Computed values

We ran MACE-MPA-0 (machine-learned potential) on the Ba-Sr-Ga compound BaSr2Ga [P4/mmm, tetragonal] and found that its heat of formation is -0.2 eV atom⁻¹.

When Mo3Ag [P2/m] is calculated with PET-OMat-S (machine-learned potential), the cell volume per atom is 16 Å³/atom.

We ran HSE06 on PdAgO2 (palladium silver oxide) [Pmmm, orthorhombic] ((001) in-plane biaxial strain of -2%) (remark: without LO-TO splitting) and found that its maximum zone-center phonon frequency (no LO-TO splitting) is 560 cm⁻¹.

When the Sc-Cd-Ga compound ScCdGa [P-6m2, hexagonal] is calculated with r2SCAN, the heat of formation is -0.4 eV atom⁻¹.